Compound  System  Method  Remark  Result
wurtzite Al0.67Sc0.33N with 12.5% Zn on the cation sublattice compensated by V_N on 4.17% of N sites  σ = 0, monodomain, single SQS configuration, Al26Sc16Zn6N46  r2SCAN+rVV10  not checked against measurements  piezoelectric tensor element e33 2.50 C/m²; piezoelectric tensor element e31 -0.60 C/m²; piezoelectric tensor element e15 -0.24 C/m²; piezoelectric modulus e31,f of a laterally clamped film -2.24 C/m²
Si-doped wurtzite Al0.75Sc0.25N with Si on 6.25% of cation sites and charge-compensating vacancies on 2.08% of cation sites  (0001) film, biaxial strain ε = -1%, one Al32Sc12Si3N48 quasirandom cell, no domain walls  DFT-r2SCAN  not checked against measurements  piezoelectric tensor element e33 1.87 C/m²; piezoelectric tensor element e31 -0.61 C/m²; piezoelectric tensor element e15 -0.34 C/m²; piezoelectric modulus e31,f of a laterally clamped film -1.44 C/m²
Hf-doped wurtzite AlN with Hf on 6.25% of cation sites and charge-compensating vacancies on 2.08% of cation sites  (0001) film, biaxial strain ε = -2%, one Al44Hf3N48 quasirandom cell, no domain walls  DFT-r2SCAN  not checked against measurements  piezoelectric tensor element e33 1.23 C/m²; piezoelectric tensor element e31 -0.66 C/m²; piezoelectric tensor element e15 -0.46 C/m²; piezoelectric modulus e31,f of a laterally clamped film -1.01 C/m²
erbium-doped Hf0.5Zr0.5O2 in the polar Pca2_1 phase, Er on 6.25% of cation sites with compensating V_O on 1.56% of O sites  single-domain (111) epitaxial film at +2% in-plane biaxial strain, single Hf15Zr15Er2O63 SQS, 1 ∥ long axis, 3 ∥ polarization defined relative to the fluorite phase  DFT (LDA)  not checked against measurements  piezoelectric tensor element e33 -1.22 C/m²; piezoelectric tensor element e31 -1.29 C/m²; piezoelectric tensor element e32 -1.55 C/m²; piezoelectric tensor element e15 -0.14 C/m²; piezoelectric tensor element e24 0.81 C/m²
polar orthorhombic (Pca21) ZrO2 with N on 3.12% of the anion sites and compensating vacancies on 1.56% of the O sites  fully relaxed Zr32O61N2 supercell, single-domain, x_1 along the long axis and x_3 along P, with P referenced to fluorite  DFT-HSE06  not checked against measurements  piezoelectric tensor element e33 -1.02 C/m²; piezoelectric tensor element e31 -1.62 C/m²; piezoelectric tensor element e32 -1.54 C/m²; piezoelectric tensor element e15 -0.24 C/m²; piezoelectric tensor element e24 0.63 C/m²
wurtzite GaN with B on 8.33% of the cation sites  (0001) film at -2% biaxial strain, one quasi-random Ga44B4N48 cell, single domain  DFT-PBEsol  not checked against measurements  piezoelectric tensor element e33 0.33 C/m²; piezoelectric tensor element e31 -0.60 C/m²; piezoelectric tensor element e15 -0.38 C/m²; piezoelectric modulus e31,f of a laterally clamped film -0.68 C/m²
gadolinium-doped ZrO2 in the polar Pca2_1 phase, Gd on 12.5% of cation sites with compensating V_O on 3.12% of O sites  single-domain (111) epitaxial film at 0% in-plane biaxial strain, single Zr28Gd4O62 SQS, 1 ∥ long axis, 3 ∥ polarization defined relative to the fluorite phase  r2SCAN+rVV10  not checked against measurements; a more distorted form of the stress-free polar phase is lower; functionals disagree widely  piezoelectric tensor element e33 -0.98 C/m²
Ga- and Nb-codoped o-Hf0.5Zr0.5O2 (Pca2₁), Ga at 12.5% and Nb at 12.5% of the cation sublattice  zero stress, single Hf12Zr12Ga4Nb4O64 SQS, single domain, axis 1 ∥ long axis, axis 3 ∥ P (fluorite reference)  DFT-PBEsol  not checked against measurements; functionals disagree widely  piezoelectric tensor element e33 -1.92 C/m²
Ga-substituted wurtzite AlN (16.7% cation-site substitution)  σ = 0, monodomain, single SQS configuration, Al40Ga8N48  DFT-PBEsol  not checked against measurements  piezoelectric tensor element e33 1.39 C/m²; piezoelectric tensor element e31 -0.60 C/m²; piezoelectric tensor element e15 -0.35 C/m²; piezoelectric modulus e31,f of a laterally clamped film -0.99 C/m²
Y-substituted wurtzite Ga0.75Sc0.25N (2.08% cation-site substitution)  σ = 0, monodomain, single SQS configuration, Ga35Sc12YN48  DFT (LDA)  not checked against measurements  piezoelectric tensor element e33 1.67 C/m²; piezoelectric tensor element e31 -0.56 C/m²; piezoelectric tensor element e15 -0.31 C/m²; piezoelectric modulus e31,f of a laterally clamped film -1.37 C/m²
polar orthorhombic (Pca21) Hf0.5Zr0.5O2 with Sc on 6.25% of the cation sites and W on 3.12% of the cation sites  stress-free, one quasi-random Zr15Hf14Sc2WO64 cell, single domain, axis 1 the long one and 3 along the polarization as counted from fluorite  DFT-PBEsol  not checked against measurements  piezoelectric tensor element e33 -1.50 C/m²; piezoelectric tensor element e31 -1.85 C/m²; piezoelectric tensor element e32 -1.66 C/m²; piezoelectric tensor element e15 -0.30 C/m²; piezoelectric tensor element e24 0.70 C/m²
wurtzite AlN with Dy on 33.3% of the cation sites  stress-free, one quasi-random Al32Dy16N48 cell, single domain  DFT-r2SCAN  not checked against measurements  piezoelectric tensor element e33 1.89 C/m²; piezoelectric tensor element e31 -0.74 C/m²; piezoelectric tensor element e15 -0.39 C/m²; piezoelectric modulus e31,f of a laterally clamped film -1.71 C/m²
polar orthorhombic (Pca21) HfO2 with Ba on 3.12% of the cation sites and compensating vacancies on 1.56% of the O sites  (001) film at +2% biaxial strain, one quasi-random Hf31BaO63 cell, single domain, axis 1 the long one and 3 along the polarization as counted from fluorite  DFT-r2SCAN  not checked against measurements  piezoelectric tensor element e33 -2.34 C/m²; piezoelectric tensor element e31 -4.18 C/m²; piezoelectric tensor element e32 -2.38 C/m²; piezoelectric tensor element e15 -0.81 C/m²; piezoelectric tensor element e24 0.20 C/m²
polar orthorhombic (Pca21) Hf0.5Zr0.5O2 with Ce on 6.25% of the cation sites  (001) film at 0% biaxial strain, one quasi-random Hf15Zr15Ce2O64 cell, single domain, axis 1 the long one and 3 along the polarization as counted from fluorite  DFT-PBEsol  not checked against measurements  piezoelectric tensor element e33 -1.51 C/m²; piezoelectric tensor element e31 -1.49 C/m²; piezoelectric tensor element e32 -1.59 C/m²; piezoelectric tensor element e15 -0.20 C/m²; piezoelectric tensor element e24 0.72 C/m²
calcium-doped HfO2 in the polar Pca2_1 phase, Ca on 6.25% of cation sites with compensating V_O on 3.12% of O sites  single-domain (001) epitaxial film at +2% in-plane biaxial strain, single Hf30Ca2O62 SQS, 1 ∥ long axis, 3 ∥ polarization defined relative to the fluorite phase  DFT-r2SCAN  not checked against measurements  piezoelectric tensor element e33 -1.86 C/m²; piezoelectric tensor element e31 -3.24 C/m²; piezoelectric tensor element e32 -2.02 C/m²; piezoelectric tensor element e15 -0.69 C/m²; piezoelectric tensor element e24 0.25 C/m²
AlN (wurtzite), Mg content 8.33% and Hf content 8.33% of cation sites  (0001) film, biaxial strain ε = +1%, one Al40Mg4Hf4N48 quasirandom cell, no domain walls  DFT (LDA)  not checked against measurements  piezoelectric tensor element e33 2.35 C/m²; piezoelectric tensor element e31 -0.69 C/m²; piezoelectric tensor element e15 -0.28 C/m²; piezoelectric modulus e31,f of a laterally clamped film -1.78 C/m²
HfO2 in the polar orthorhombic phase (space group Pca2_1, No. 29) with uncompensated V_O on 3.12% of O sites  single-domain (111)-oriented film, 0% biaxial strain, Hf32O62 supercell, axis 1 along the long axis, axis 3 along the polarization referenced to fluorite  DFT (LDA)  not checked against measurements  piezoelectric tensor element e33 -1.76 C/m²; piezoelectric tensor element e31 -1.15 C/m²; piezoelectric tensor element e32 -1.35 C/m²; piezoelectric tensor element e15 -0.12 C/m²; piezoelectric tensor element e24 0.73 C/m²
ZrO2 (Pca2₁) doped with Si at 6.25% of the cation sublattice  single-domain (111) epitaxial film at -1% in-plane biaxial strain, single Zr30Si2O64 SQS, 1 ∥ long axis, 3 ∥ polarization defined relative to the fluorite phase  r2SCAN+rVV10  not checked against measurements  piezoelectric tensor element e33 -1.88 C/m²; piezoelectric tensor element e31 -1.34 C/m²; piezoelectric tensor element e32 -1.86 C/m²; piezoelectric tensor element e15 -0.20 C/m²; piezoelectric tensor element e24 0.93 C/m²
neodymium-doped HfO2 in the polar Pca2_1 phase, Nd on 6.25% of cation sites with compensating V_O on 1.56% of O sites  zero stress, single Hf30Nd2O63 SQS, single domain, axis 1 ∥ long axis, axis 3 ∥ P (fluorite reference)  DFT (LDA)  not checked against measurements  piezoelectric tensor element e33 -1.57 C/m²; piezoelectric tensor element e31 -1.19 C/m²; piezoelectric tensor element e32 -1.41 C/m²; piezoelectric tensor element e15 -0.15 C/m²; piezoelectric tensor element e24 0.68 C/m²
AlN (wurtzite), Ca content 16.7% and Hf content 16.7% of cation sites  (0001) film, biaxial strain ε = -2%, one Al32Ca8Hf8N48 quasirandom cell, no domain walls  DFT-PBEsol  not checked against measurements  piezoelectric tensor element e33 1.36 C/m²; piezoelectric tensor element e31 -0.82 C/m²; piezoelectric tensor element e15 -0.49 C/m²; piezoelectric modulus e31,f of a laterally clamped film -1.48 C/m²
Ga- and Nb-codoped o-HfO2 (Pca2₁), Ga at 12.5% and Nb at 12.5% of the cation sublattice  zero stress, single Hf24Ga4Nb4O64 SQS, single domain, axis 1 ∥ long axis, axis 3 ∥ P (fluorite reference)  DFT-r2SCAN  not checked against measurements; functionals disagree widely  piezoelectric tensor element e33 -2.84 C/m²
AlN (wurtzite), Sr content 4.17% and Sn content 4.17% of cation sites  σ = 0, monodomain, single SQS configuration, Al44Sr2Sn2N48  DFT-HSE06  not checked against measurements  piezoelectric tensor element e33 1.55 C/m²; piezoelectric tensor element e31 -0.56 C/m²; piezoelectric tensor element e15 -0.37 C/m²; piezoelectric modulus e31,f of a laterally clamped film -1.06 C/m²
polar orthorhombic (Pca21) HfO2 with uncompensated vacancies on 1.56% of the O sites  (111) film at -2% biaxial strain, Hf32O63 cell, single domain, axis 1 the long one and 3 along the polarization as counted from fluorite  r2SCAN+rVV10  not checked against measurements  piezoelectric tensor element e33 -1.89 C/m²; piezoelectric tensor element e31 -1.16 C/m²; piezoelectric tensor element e32 -1.52 C/m²; piezoelectric tensor element e15 -0.11 C/m²; piezoelectric tensor element e24 0.69 C/m²
Er-substituted wurtzite AlN (41.7% cation-site substitution)  σ = 0, monodomain, single SQS configuration, Al28Er20N48  DFT-r2SCAN  not checked against measurements  piezoelectric tensor element e33 2.14 C/m²; piezoelectric tensor element e31 -0.71 C/m²; piezoelectric tensor element e15 -0.33 C/m²; piezoelectric modulus e31,f of a laterally clamped film -2.02 C/m²